We ran PBEsol on Bi2 Ca1 F10 Sr1 (space group C2, No. 5) and found that its E_f is -3.05 eV atom⁻¹.
We ran rSCAN on Ba1 Pt4 Zn1 (space group F4̄3m, No. 216) (remark: doubtful: it includes the strain energy of another functional's geometry) and found that its E_f is -0.44 eV atom⁻¹.
When Mo1 P4 Ta2 Ti1 (space group Pmm2, No. 25) is calculated with SCAN (remark: doubtful: it includes the strain energy of another functional's geometry), the E_f is -0.93 eV atom⁻¹.
We ran PBEsol+SOC on Ge5 Pb3 (space group Amm2, No. 38) (remark: doubtful: it includes the strain energy of another functional's geometry) and found that its E_f is 0.26 eV atom⁻¹.
We ran PET-OMat-S (machine-learned potential) on As1 Ge2 Hg2 P3 (space group C2, No. 5) and found that its E_f is 0.04 eV atom⁻¹.
We ran HSE06+D3(BJ) on Al2 Ga2 Se5 Te1 (space group Cm, No. 8) and found that its E_f is -0.75 eV atom⁻¹.
We ran MS-PBEl on C2 Nb1 W1 (space group Pmm2, No. 25) and found that its E_f is -0.10 eV atom⁻¹.
We ran WC on Cl5 K2 Sc1 (space group P4/mmm, No. 123) and found that its E_f is -2.21 eV atom⁻¹.